First-principles data

1. tetragonal Al8Cr4Ho (I4/mmm, No. 139): r2SCAN total magnetic moment without the 4f contribution 0.00 μB per formula unit
2. rhombohedral ZnPt2CoSc4 (R-3m, No. 166): r2SCAN DOS at the Fermi level 0.41 per eV per atom
3. triclinic Cu10MgO26P6 (P-1, No. 2): r2SCAN+U magnetic moment per atom 0.0 μ_B/atom
4. tetragonal RhMn2V (P4/mmm, No. 123): r2SCAN n(V 3d) per atom summed over filled states 3.9, V 3d-band center vs. E_F (occupied states) -1.59 eV, n(Mn 3d) per atom summed over filled states 5.7, Mn 3d-band center vs. E_F (occupied states) -2.39 eV, n(Rh 4d) per atom summed over filled states 8.4, Rh 4d-band center vs. E_F (occupied states) -2.74 eV
5. tetragonal Zn4Pd15Sc (P4/mmm, No. 123): r2SCAN ω_p 4.16 eV, v_F,rms 3.20 ×10⁵ m/s, resistivity–mean free path product (ρλ) 11.1 ×10⁻¹⁶ Ω m², minimum unscreened plasma frequency 3.47 eV, ω_p,max 4.46 eV, ρλ product along the best axis 9.91 ×10⁻¹⁶ Ω m²
6. orthorhombic ReCsBr4 (Pbca, No. 61): r2SCAN+rVV10 average Bader volume of Cs 37.7 Å³, average Bader volume of Re 17.5 Å³, average Bader volume of Br 36.3 Å³
7. monoclinic NbZr2Se4 (C2/m, No. 12): r2SCAN magnetic moment per atom 0.0 μ_B/atom
8. monoclinic BiCa4SbI2 (P2/m, No. 10): r2SCAN+rVV10 average electron effective mass 0.42 m_0
9. tetragonal GaPt5Mg (P4/mmm, No. 123): r2SCAN average Bader volume of Mg 4.9 Å³, average Bader volume of Pt 19.2 Å³, average Bader volume of Ga 10.3 Å³
10. rhombohedral AlAgBa2 (R3m, No. 160): r2SCAN+rVV10 ε′(633 nm) -8.0, ε_2 at 633 nm 8.2
11. C5H4N4O (P21/c): HSE06 theoretical minimum direct band gap 4.24 eV, theoretical electronic band gap E_g with SOC included 4.21 eV
12. hexagonal Zn3Au3Cu2 (P-62m, No. 189): r2SCAN mean atomic volume 15 Å³/atom